Computed values

V2Cr3Si in P-1 was studied in r²SCAN, where its magnetic moment per atom equals 0.0 μ_B/atom.